Simulation summary

With HSE06, we obtain for a Co-for-Sn substitution in rutile SnO2 (P42/mnm, #136) (charge 0, spin 1/2, about D2h symmetry, nucleus: Sn with 6 O at 2.04 to 2.11 Å, 3.66 Å from the atom with the most spin, mean of 4 alike) (remark: the isotropic part lacks core polarization) an a_iso(¹¹⁹Sn) of -24.5 MHz and a ¹¹⁹Sn dipolar hyperfine coupling T (A∥ = a_iso + 2T) of 0.70 MHz.